Simulation summary

With HSE06 (relaxed in HSE06), we obtain for N occupying the oxygen site in a-InGaZnO4 (site bonds in the undoped host: Ga–O 1.81 Å, Zn–O 2.00 Å, In–O 2.10 Å, E_F = E_VBM + E_g, atomic references ½N2 and ½O2) (remark: a learned potential made the glass; not checked against measurements, and a related check on crystals missed; one site in one model) a formation energy of the defect in the +1 charge state of 5.56 eV, a formation energy of the defect in the 0 charge state of 4.84 eV and a formation energy of the defect in the -1 charge state of 4.04 eV.